DFT results

Crystal  Symmetry  System  experiment  Theory  Remark  Calculated band gap [eV]
SrCaScCuO6  F-43m  -  -  HSE06  doubtful  0.9
HfWN  P3m1  (11-20) surface, 4.7 Å film  -  HSE12s+SOC  -  0.0
ordered Zr0.8Ti0.2In  P4/mmm  -  -  HSE06  -  0.0
LiSnBr3  Cmc2_1  freestanding sheet, 2 layers thick  -  vdW-DF2  -  2.7
Au2AgZn4  R-3m  -  -  r²SCAN+SOC  -  0.0
VW2GeSi5  I4mm  -  -  PBEsol  -  0.0
Nb2IrPdSi2(010) surface  Pmc2_1  7.3-Å-thick slab  -  HSE06  -  0.0
ScNbN2  P6_3/mmc  -  -  r²SCAN+SOC  doubtful: the gap is so narrow that the bands may be crossed or inverted  0.0
AlSn4  -  thin film exposing the (001) face, film thickness ~13 Å  -  HSE06  -  0.0
In2AlGa5P6Sb2  Pm  -  -  M05  -  1.0
CoPt2Al4(0001) surface  R-3m  20.3-Å-thick slab  -  OFR2  -  0.0
CsRbNa4Ag6P4  P2/m  -  -  LDA  -  0.5
In5As2Sb3  C2/m  -  InAs0.4Sb0.6 (alloy, F-43m): optical gap 0.1 eV (298 K, approximate composition of gap minimum; may be raised by Moss-Burstein shift, optical absorption)  HSE06  -  0.0
BaNiSb(110) surface  P2_13  9.7-Å-thick slab  -  PBEsol  -  0.0
Zr2V3Ru(10-10) surface  P6_3/mmc  9.0-Å-thick slab  -  HSE06  -  0.0
TlHfS2F(010) surface  P2_1/m  5.5-Å-thick slab  -  HLE16  -  1.4